Calculated properties

When Ba4Y3LuO10 (space group Cm) (-3% biaxial strain in the (010) plane) is calculated with DFT (PBEsol), the energy relative to the unstrained cell is 16.34 meV/atom and the mean in-plane stress, positive in tension is -4.974 GPa. When Hf2PtSSe3Te2 (space group Cm) ((001) in-plane biaxial strain of +3%) is calculated with rVV10, the energy relative to the unstrained cell is 14.94 meV/atom and the mean in-plane stress, positive in tension is 2.968 GPa. When Ag3Pd5 (space group Cmmm) (uniaxial [010] strain of +1.6%) is calculated with EAM (force field), the energy relative to the unstrained cell is 0.788 meV/atom and the uniaxial stress, positive in tension is 1.031 GPa. When Al3As2P (space group P3m1) (uniaxial [1-100] strain of +1%) is calculated with GFN1-xTB (tight binding), the energy relative to the unstrained cell is 0.576 meV/atom and the uniaxial stress, positive in tension is 0.865 GPa. We ran r2SCAN meta-GGA on ZrO2 (space group P42/nmc) (+2% uniaxial strain along [001]) and found that its energy relative to the unstrained cell is 3.729 meV/atom and its uniaxial stress, positive in tension is 5.139 GPa. We ran CHGNet 0.3.0 (machine-learned potential) on SnNb2O6 (tin niobate) (space group C2/c) (-4.5% equibiaxial strain in (001), other strain components zero) and found that its energy relative to the unstrained cell is 36.07 meV/atom and its mean in-plane stress, positive in tension is -10.52 GPa. When Ni2Sc3Zn (space group P4/mmm) (+2.4% equibiaxial strain in (100), other strain components zero) is calculated with PET-OMat-S (machine-learned potential), the energy relative to the unstrained cell is 11.45 meV/atom and the mean in-plane stress, positive in tension is 4.307 GPa. When AlN (space group F-43m) (-3% uniaxial strain along [110]) is calculated with CHGNet 0.3.0 (machine-learned potential), the energy relative to the unstrained cell is 5.939 meV/atom and the uniaxial stress, positive in tension is -5.457 GPa. We ran DFT (PBEsol) on NbAs (space group I41md) (-2% biaxial strain in the (110) plane) and found that its energy relative to the unstrained cell is 19.03 meV/atom and its mean in-plane stress, positive in tension is -9.098 GPa. When Sb2O5 (antimony pentoxide) (space group Fdd2) ((001) in-plane biaxial strain of -1%) is calculated with PET-OMAD-S (machine-learned potential), the energy relative to the unstrained cell is 0.785 meV/atom and the mean in-plane stress, positive in tension is -0.876 GPa. We ran DFT-LDA on Ni3Si3Ti2Zr (space group P3m1) (+3% equibiaxial strain in (0001), other strain components zero) and found that its energy relative to the unstrained cell is 30.98 meV/atom and its mean in-plane stress, positive in tension is 10.87 GPa. We ran r2SCAN meta-GGA on Ge8PbSn3 (space group P3m1) ((11-20) in-plane biaxial strain of -1.5%) and found that its energy relative to the unstrained cell is 5.098 meV/atom and its mean in-plane stress, positive in tension is -2.040 GPa.